{"compound": "boron monophosphide (BP)", "space_group": "P-6m2, hexagonal", "system": "ultrathin sheet, layer count 3", "method": "optB86b-vdW", "ionization potential [eV]": 5.2}
{"compound": "sodium orthothiostannate (Na4SnS4)", "space_group": "P-421c, tetragonal", "system": "(001) slab, t_film = 3.5 Å", "method": "LDA", "ionization potential [eV]": 5.8}
{"compound": "ordered Ga0.5Al0.5N(010) surface", "space_group": "Cm, monoclinic", "system": "t_film = 4.8 Å", "method": "revPBE+D3", "ionization potential [eV]": 5.3}
{"compound": "In2AlAs3(11-20) surface", "space_group": "P3m1, trigonal", "system": "t_film = 8.5 Å", "method": "PBE", "ionization potential [eV]": 5.1}
{"compound": "WSeTe", "space_group": "R3m", "system": "sheet, 3 layers", "method": "r2SCAN+rVV10", "remark": "doubtful", "ionization potential [eV]": 5.5}
{"compound": "β-TaNO(010) surface", "system": "t_film = 7.6 Å", "method": "HSE06@PBE", "ionization potential [eV]": 4.1}
{"compound": "AlGaO3", "space_group": "R3c", "system": "(11-20) surface, 9.8 Å film", "method": "PBEsol+D3(BJ)", "ionization potential [eV]": 7.1}
{"compound": "Al2PAs", "space_group": "R3m", "system": "(11-20) surface, 5.9 Å film", "method": "LDA", "ionization potential [eV]": 5.6}
{"compound": "ditantalum pentoxide (Ta2O5)", "space_group": "Cmmm, orthorhombic", "system": "(110) slab, t_film = 7.4 Å", "method": "PBE", "ionization potential [eV]": 6.6}
{"compound": "ordered Hg0.5Zn0.5S(11-20) surface", "space_group": "R3m, rhombohedral", "system": "t_film = 8.1 Å", "method": "PBE", "ionization potential [eV]": 5.9}
{"compound": "zinc-blende cadmium(II) selenide(110) surface", "space_group": "F-43m, cubic", "system": "t_film = 17.2 Å", "method": "LDA", "ionization potential [eV]": 5.9, "expt.": "CdSe (phase not stated): ionisation energy 6.62 eV (single crystal, (110) face, 1x1 surface)"}
{"compound": "ordered WS0.5Se1.5", "space_group": "P21/m, monoclinic", "system": "ultrathin sheet, layer count 2", "method": "HSE06@PBE", "ionization potential [eV]": 5.4}
{"compound": "ordered Cd0.5Hg0.5S0.5Te0.5(11-20) surface", "space_group": "R3m, rhombohedral", "system": "t_film = 8.7 Å", "method": "r2SCAN", "ionization potential [eV]": 5.6}
{"compound": "B2 KCl", "space_group": "Pm-3m", "system": "(110) surface, 10.8 Å film", "method": "PBE+D4", "ionization potential [eV]": 5.6, "expt.": "KCl (Fm-3m): ionisation energy 8.72 eV (photoelectric threshold)"}
{"compound": "CuPt-ordered In0.5Ga0.5Sb(11-20) surface", "system": "t_film = 4.5 Å", "method": "HSEsol", "ionization potential [eV]": 5.3}
{"compound": "ordered Mg0.6Zn0.4O(100) surface", "space_group": "C2/m, monoclinic", "system": "t_film = 17.3 Å", "method": "r2SCAN", "ionization potential [eV]": 5.0}
{"compound": "Ca2NBr", "space_group": "R-3m", "system": "(11-20) surface, 3.7 Å film", "method": "HSE06@PBE", "ionization potential [eV]": 3.6}
{"compound": "2H-carborundum(10-10) surface", "space_group": "P63mc, hexagonal", "system": "slab thickness 10.7 Å, H-passivated", "method": "PBEsol+D3", "ionization potential [eV]": 4.9}
{"compound": "low quartz (silicon(IV) oxide)", "system": "(0001) slab, t_film = 11.0 Å", "method": "r2SCAN+rVV10", "ionization potential [eV]": 8.7, "expt.": "SiO2 (amorphous): ionisation energy 9.4 eV"}
{"compound": "WZ indium monophosphide(10-10) surface", "system": "t_film = 10.9 Å", "method": "HSE06@PBE", "ionization potential [eV]": 5.6, "expt.": "InP (F-43m): ionisation energy 5.75 eV"}
{"compound": "Li2SnN2(10-11) surface", "space_group": "P-3m1, trigonal", "system": "t_film = 7.6 Å", "method": "PW91", "ionization potential [eV]": 3.8}
{"compound": "Ag4TiS4(100) surface", "space_group": "I-42m, tetragonal", "system": "t_film = 5.9 Å", "method": "PBEsol", "ionization potential [eV]": 5.9}
{"compound": "α-magnesium dihydride(100) surface", "space_group": "P42/mnm, tetragonal", "system": "t_film = 13.5 Å", "method": "PBE+D3(BJ)", "ionization potential [eV]": 6.0}
{"compound": "ordered Hf0.5Zr0.5Se2", "system": "ultrathin sheet", "method": "r2SCAN", "ionization potential [eV]": 6.0}